bond cleavage in MoOCl4* forming MoCl4* + O* on Si-terminated tetragonal MoSi2(112) after preadsorption of 12.1 O atoms nm⁻², 1.24 nm² cell by RPBE//rev-vdW-DF2 (remark: the surface itself rearranges; an adsorbed state may be short-lived; it may split as it lands; the layer has a lower arrangement that the search missed; the barrier may be too high, as the path starts above the reactants' lowest state; may include a further rebuilding of the surface) → transition-state energy relative to the adsorbed reactant 2.27 eV
the reaction Zn(C2H5)(hfac)* → Zn(C2H5)* + hfac* on Ir(111), hfac: hexafluoroacetylacetonate by r²SCAN+rVV10//rev-vdW-DF2 (remark: the same calculation in rev-vdW-DF2 missed its lab check) → transition-state energy relative to the adsorbed reactant 0.55 eV, transition-state level on the energy profile, with the gas-phase reactant as zero -2.92 eV
RhCl3* → RhCl2* + Cl* on Rh(111) by r²SCAN+rVV10//rev-vdW-DF2 (remark: the same calculation in rev-vdW-DF2 missed its lab check; it probably has a faster way to split; the saddle is mainly another motion than the bond's breaking; the slab's lower magnetic state isn't used) → transition-state energy relative to the adsorbed reactant 0.28 eV, transition-state level on the energy profile, with the gas-phase reactant as zero -5.04 eV
SiH2I* → SiHI* + H* on the Si-terminated NbSi2(10-12) surface by optB88-vdW//rev-vdW-DF2 (remark: the same calculation in rev-vdW-DF2 missed its lab check; a bond is so stretched that an adsorbate may be little more than its pieces; further bonds break past the saddle) → transition-state energy relative to the adsorbed reactant 0.24 eV
reaction MeCpH* → (MeCp)* + H* on Al/Sc-terminated Al3Sc(111), MeCpH: 1-methylcyclopentadiene by RPBE//rev-vdW-DF2 → transition-state energy relative to the adsorbed reactant 0.39 eV, transition-state level on the energy profile, with the gas-phase reactant as zero 0.37 eV
reaction Al(acac)* → Al* + acac* on Al/Co-terminated CoAl(110), acac: acetylacetonate by rev-vdW-DF2 (remark: this method missed its lab check) → transition-state energy relative to the adsorbed reactant 1.79 eV
the reaction N2O* → NO* + N* on Ru(0001) by rev-vdW-DF2 (remark: this method missed its lab check) → transition-state energy relative to the adsorbed reactant 0.07 eV, transition-state level on the energy profile, with the gas-phase reactant as zero -1.18 eV
the reaction SiH2F2* → SiH2F* + F* on Ni/Si-terminated NiSi(111) by RPBE//rev-vdW-DF2 (remark: the reactant is unbound in this method, so this means little) → transition-state energy relative to the adsorbed reactant 0.77 eV
CH3OH(a) → CH3O(a) + H(a) on NiAl(110)-Al/Ni by rev-vdW-DF2 (remark: this method missed its lab check) → transition-state energy relative to the adsorbed reactant 0.53 eV, transition-state level on the energy profile, with the gas-phase reactant as zero -0.18 eV
SiHN(CH3)2(ads) → N(CH3)2(ads) + SiH(ads) on mixed-terminated (Co/Si) CoSi(100) by rev-vdW-DF2 (remark: this method missed its lab check) → transition-state energy relative to the adsorbed reactant 0.96 eV
transfer of one hydrogen atom from adsorbed CH3CH2CH2 to the Mo/N-terminated β-Mo2N(001) surface to leave adsorbed CH3CHCH2 by optB88-vdW//rev-vdW-DF2 (remark: the same calculation in rev-vdW-DF2 missed its lab check) → transition-state energy relative to the adsorbed reactant 0.42 eV
transformation of surface-bound Ta(NH2)F into surface-bound Ta(HF)(NH) on the nitrogen-terminated (10-11) face of epsilon-TaN by RPBE//rev-vdW-DF2 → transition-state energy relative to the adsorbed reactant 2.57 eV
the reaction Ti(CH3)CpCl2* → TiCpCl2* + CH3* on Al-terminated γ-TiAl(110) by rev-vdW-DF2 (remark: this method missed its lab check; the barrier may be far too high, as the path may not begin at the reactant's lowest pose; DFT didn't follow the whole path) → transition-state energy relative to the adsorbed reactant 0.58 eV
reaction Mo((CH3)3CN)2(N(CH3)2)* → Mo((CH3)3CN)2* + N(CH3)2* on Si-terminated Mo3Si(110) by r²SCAN+rVV10//rev-vdW-DF2 (remark: the same calculation in rev-vdW-DF2 missed its lab check) → transition-state energy relative to the adsorbed reactant 0.50 eV
the reaction CH2CH2OH* → CH2CHOH* + H* on Co(0001) by RPBE//rev-vdW-DF2 → transition-state energy relative to the adsorbed reactant 0.58 eV
cyclo[C(O)CH2CHCHCHCH2CH2CH]_ads → cyclo[C(O)CH2CHCHCHCHCH2CH]_ads + H_ads at the copper (111) surface by r²SCAN+rVV10//rev-vdW-DF2 (remark: the same calculation in rev-vdW-DF2 missed its lab check) → transition-state energy relative to the adsorbed reactant 0.75 eV
SiH3SiHSiH3(ads) → SiH3SiH(ads) + SiH3(ads) on IrSi(011) with Si termination, axes b < a < c by RPBE//rev-vdW-DF2 (remark: an adsorbate has partly split) → transition-state energy relative to the adsorbed reactant 0.63 eV
dissociation of adsorbed SiI into adsorbed I and Si on Mo(110) by r²SCAN+rVV10//rev-vdW-DF2 (remark: the same calculation in rev-vdW-DF2 missed its lab check; the saddle is mainly another motion than the bond's breaking) → transition-state energy relative to the adsorbed reactant 0.15 eV
reaction Ti(N(CH3)2)2(NH)Cl* → Ti(N(CH3)2)2Cl* + NH* on N/Ti-terminated TiN(100) by r²SCAN+rVV10//rev-vdW-DF2 (remark: the same calculation in rev-vdW-DF2 missed its lab check) → transition-state energy relative to the adsorbed reactant 2.85 eV
CH2NH* dissociation to CH2N* + H* over Si-terminated TiSi(210) (lattice constants b < c < a) by rev-vdW-DF2 (remark: this method missed its lab check) → transition-state energy relative to the adsorbed reactant 0.82 eV, transition-state level on the energy profile, with the gas-phase reactant as zero -0.87 eV
COOH(a) → CO2(a) + H(a) on CoSi2(110)-Co/Si by RPBE//rev-vdW-DF2 → transition-state energy relative to the adsorbed reactant 1.05 eV
H scission step AlH2(N(CH3)2)* → AlH(N(CH3)2)* + H* on the Al termination of Al3Ti(110) by optB88-vdW//rev-vdW-DF2 (remark: the same calculation in rev-vdW-DF2 missed its lab check) → transition-state energy relative to the adsorbed reactant 0.41 eV, transition-state level on the energy profile, with the gas-phase reactant as zero -1.81 eV
the reaction IrH(PF3)* → Ir(PF3)* + H* on Al/Ir-terminated IrAl(110) by RPBE//rev-vdW-DF2 → transition-state energy relative to the adsorbed reactant 0.39 eV
surface reaction SiCl3CH3* → SiCl2CH3* + Cl* on the Si-terminated PtSi(011) surface (axes b < a < c) by RPBE//rev-vdW-DF2 (remark: the reactant is unbound in this method, so this means little) → transition-state energy relative to the adsorbed reactant 0.85 eV